First-principles data

DD-RSH-CAM with spin-orbit coupling predicts that Ra3Lu4O9 (R-3m, No. 166) has a computed Eg^dir − Eg (DD-RSH-CAM) of 0.07 eV.

DD-RSH-CAM with spin-orbit coupling predicts that Sc2TeO6 (P321) has a computed Eg^dir − Eg (DD-RSH-CAM) of 0.10 eV.

DD-RSH-CAM with spin-orbit coupling predicts that perovskite yttrium scandate has a computed Eg^dir − Eg (DD-RSH-CAM) of 0.07 eV.

DD-RSH-CAM with spin-orbit coupling gives Sc2Se3 (Fddd) a computed Eg^dir − Eg (DD-RSH-CAM) of 0.01 eV.